* CsFeGaF6 (P312), point defect V_F^{0}, 27-atom host supercell: r2SCAN+rVV10 calculated gap between filled and empty levels 0.000 eV
* HgZn3Se3Te (P3m1), point defect Bi_Te, 1/4 substitution: HSE06 calculated gap between filled and empty levels 0.000 eV
* calcium metavanadate (C2/m), point defect Se_V, 1/6 substitution: r2SCAN0 calculated gap between filled and empty levels 2.498 eV, net spin moment of the cell 1 μB, largest spin moment on one atom 0.152 μB
* Mn2CoAl (F-43m): HSE06 (remark: doubtful: the moment doesn't fit the electron count, so bands are partly filled on this k-mesh) calculated gap between filled and empty levels 0.000 eV, largest spin moment on one atom 3.737 μB
* HfPtSi (Pnma), Zr substituting for Hf, 1 in 8: HISS calculated gap between filled and empty levels 0.000 eV
* Pt3S4Te2 (C2/m): LDA calculated gap between filled and empty levels 0.000 eV
* FeTeO3F (P21/c), point defect V_O^{0} (site 1 of 3), 48-atom host supercell: HSE12 (remark: not the ground state) calculated gap between filled and empty levels 1.485 eV, net spin moment of the cell 38 μB, largest spin moment on one atom 4.231 μB
* Sn5Ge8C (Cm), point defect In_Sn (site 5 of 5), 1/15 substitution: HSE06 calculated gap between filled and empty levels 0.000 eV
* In4Ga4Se7Te (P1): PBEsol+D3(BJ) calculated gap between filled and empty levels 0.036 eV
* zinc silicate phase II, substitutional vanadium impurity at the Si site, 1/4 substitution: HSE06 calculated gap between filled and empty levels 2.463 eV, net spin moment of the cell 1 μB, largest spin moment on one atom 0.801 μB
* In5AlAs2Sb4 (P1), point defect V_In^{0} (site 1 of 5), 36-atom host supercell: SOGGA calculated gap between filled and empty levels 0.000 eV
* germanium nitride (I41/amd), point defect Mo_Ge (6-fold site), 1/12 substitution: r2SCAN calculated gap between filled and empty levels 0.000 eV
* AlBN2 (P-4m2), neutral N vacancy (next to 2 Al and 2 B), 32-atom cell: HSE06 calculated gap between filled and empty levels 0.000 eV
* zinc-blende mercury selenide: MS-B86bl calculated gap between filled and empty levels 0.000 eV
* In3As2Sb (Cmc21), point defect Pb_In (site 3 of 3), 4.17% Pb doping: PBEsol calculated gap between filled and empty levels 0.000 eV
* Hg7ZnTe8 (Amm2), point defect V_Te^{0} (site 4 of 5), 32-atom host supercell: PBEsol calculated gap between filled and empty levels 0.075 eV, calculated widest gap near the Fermi level 0.260 eV
* Hg3ZnSe2Te2 (Pm), neutral Hg vacancy (site 2 of 3), 32-atom cell: LDA calculated gap between filled and empty levels 0.000 eV
* magnesium orthosilicate (P-3m1), point defect Pb_Si, 1/4 substitution: BLYP calculated gap between filled and empty levels 2.327 eV
* Bi2Sb4SeTe8, point defect Te_Bi^{0} (next to 2 Se and 4 Te) in a sheet, 30-atom host supercell: LDA calculated gap between filled and empty levels 0.000 eV
* In3Ga5P7As (Pmm2), point defect V_In^{0} (site 1 of 3), 32-atom host supercell: AM05 calculated gap between filled and empty levels 0.000 eV
* Sr2ScNbO6 (C2/m), point defect N_O (5-fold site), 1/24 substitution: HSE06 calculated gap between filled and empty levels 2.038 eV, net spin moment of the cell 1 μB, largest spin moment on one atom 0.681 μB
* AgCuHgSnTe4 (I-4), neutral Hg-on-Cu antisite, 32-atom cell: HSE06 calculated gap between filled and empty levels 0.000 eV
* AgCuHgGeS4 (I-4), point defect P_S, 1/16 substitution: PBEsol+D3(BJ) calculated gap between filled and empty levels 0.000 eV
* CdZn3S2Te2 (Cm), Ga substituting for Zn (site 6 of 6), 1 in 12: HSE06 calculated gap between filled and empty levels 0.000 eV